At the transition-state theory on HSE06-D3(BJ)//r2SCAN+rVV10 level, the reaction [C6H6N]* + HfCp(OMe)3 → OMe* + [C6H6N]Hf(C5H5)(OMe)2 (HfCp(OMe)3 = (cyclopentadienyl)trimethoxohafnium) at a full inhibitor layer of aniline (bound by aniline + OH* → C6H6N* + H2O; 4.2 per nm²), less one molecule per cell, on amorphous HfO₂ with 6.7 OH/nm² (1.19 nm² supercell, gas pressure 10 Pa) (remark: not checked against measurements; from a constrained structure, not a true saddle; in the adsorbed product the ligand only bridges to the surface; one patch of a glass that a learned potential made; the products lie above the transition state; with estimated vibrations) shows a log10 of the net rate per site in s⁻¹ at 150 °C, for this reaction in the absence of competing ones of -11.8, a log10 of the net rate per site in s⁻¹ at 250 °C, for this reaction in the absence of competing ones of -11.4 and a log10 of the net rate per site in s⁻¹ at 350 °C, for this reaction in the absence of competing ones of -11.1.